With r2SCAN, we obtain for Cs2BaCeO4 [I-4] an average volume per atom of 26 Å3/atom.